{"compound": "SrSnO3", "space_group": "Imma", "system": "(101) surface, against: InP", "method": "band alignment (HSE06, as a correction to r2SCAN+rVV10)", "conduction-band discontinuity ΔEC with respect to InP (HSE06 hybrid functional) [eV]": 1.81, "HSE06 hole injection barrier from InP [eV]": 0.35, "lowest carrier injection barrier from InP calculated with the HSE06 hybrid functional [eV]": 0.35}